Simulation summary

[DFT-PBEsol] Ag2CuAl intermetallic (I-4m2): lattice parameter a = 3.856 Å, unit-cell parameter c = 7.994 Å, D_calc = 8.555 g/cm^3, average nearest-neighbor distance ⟨d_NN⟩ = 2.727 Å, shortest nearest-neighbor distance = 2.727 Å
[PET-OMat-S (machine-learned potential)] Sn2HgCdPbS5 (I4mm) (remark: doubtful: the cells may differ in a second way, such as a distortion that only some of them made, so their differences needn't come from the stated change): atomic volume = 24.2 Å³ per atom